| Crystal | Space group | System | Method | Remark | Result |
|---|---|---|---|---|---|
| zinc-blende GaAs | F-43m | vacancy of As, charge +2, spin 1/2, about C3v symmetry, nucleus: Ga with 3 As at 2.41 to 2.42 Å, with the most spin, mean of 3 alike | DD-PBE0 on HSE06 geometries | this charge is never the stable one | integrated spin magnetization in the atom's Voronoi volume 0.184 electrons |
| C2H5* on Al/Rh-terminated RhAl(110) | - | 1.01 nm² cell | rev-vdW-DF2 | not checked against measurements; at best metastable in rev-vdW-DF2; a forced packing, past saturation | average formation energy per adsorbate with respect to CH4 and H2 gases, 11.9 adsorbates/nm² 3.10 eV |
| the reaction Ir(acac)(CO)2(g) + 3 (CH3)2NNH2(g) → Ir(s) + 3 CH3NCH2(g) + 3 HCN(g) + 4 CO(g) + 13/2 H2(g) | - | acac: acetylacetonate | rev-vdW-DF2 | this method missed its lab check, putting depositions too far uphill | electronic energy of reaction 10.05 eV; ΔG_rxn (200 °C, each gas at 1 bar) -0.58 eV; ΔG_rxn (300 °C, each gas at 1 bar) -2.37 eV; ΔG_rxn (400 °C, each gas at 1 bar) -4.17 eV |
| GeH4 adsorbed on a bare TiSi2 (C54) (001) slab | - | coverage 0.64 per nm², intact | rev-vdW-DF2 | partly dissociated, with a bond stretched by over 18%; the thin slab distorts; the surface is metastable, as it has a lower form; at best metastable, as a reacted form is lower in r2SCAN+rVV10 | min. d(H–Ti), adsorbate H to surface Ti 1.88 Å |
| low-density amorphous InGaZnO4 (4.75 g/cm³) | - | O atom (neighbours Ga at 1.86 Å (which has 4 O), Ga at 1.92 Å (4 O), In at 2.10 Å (5 O); 2.63 Å from the defect) at an O vacancy holding one H (charge +1; as H on metal; the missing O was bonded to 1 In, 2 Ga and 1 Zn; nearest metals Ga at 1.9 Å, Ga at 2.2 Å, In at 2.3 Å, Zn at 2.5 Å and Ga at 3.0 Å) | HSE06 on r²SCAN geometries | such values missed their lab check; a learned potential made the glass | nuclear quadrupole coupling constant C_Q of ¹⁷O 5.85 MHz; electric-field-gradient (EFG) asymmetry η 0.46 |
| polar orthorhombic (Pca21) HfO2 with Mg on 3.12% of the cation sites and compensating vacancies on 1.56% of the O sites | - | (111) film at -3% biaxial strain, one quasi-random Hf31MgO63 cell, uniform polarization reversal with oxygen crossing the cation planes, through Pbcm | r²SCAN+rVV10 | - | average displacement of the anions with respect to the cations 0.659 Å; average dynamical charge per anion along the switching path -2.01 e |
| second transition state in the aqueous cleavage of the Si-N bond of Si(NH2)2F-NHSiH3 (a cluster model of silicon nitride) by acid hydrolysis with H3O⁺ | - | 6 further explicit waters, etchant at 1 mol/L, associative path; at this point: 2 H transfers | B3LYP-D4/C-PCM | - | r(Si–N_leaving) 1.726 Å; imaginary frequency (absolute value) 548 1/cm |
| an isolated pair of neutral Ne and Ag atoms | - | lowest electronic state found, relative to the separate atoms | scalar-relativistic LDA | not checked against measurements | two-body interaction energy at 1.1 Å separation 48.93 eV; two-body interaction energy at 1.2 Å separation 30.82 eV; two-body interaction energy at 1.3 Å separation 19.33 eV; two-body interaction energy at 1.4 Å separation 12.13 eV; two-body interaction energy at 1.5 Å separation 7.624 eV; two-body interaction energy at 1.6 Å separation 4.813 eV |